| Formula | Symmetry | Functional | Maximum local magnetic moment [μB] | Magnetization [T] | abs(P(E_F)) [%] | Lowest energy among non-FM spin configurations, referenced to FM [meV per magnetic atom] |
|---|---|---|---|---|---|---|
| MnCd₂In₄Pb₂ | No. 12 | r2SCAN meta-GGA | 4.21 | 0.00 | 0.00 | -24 |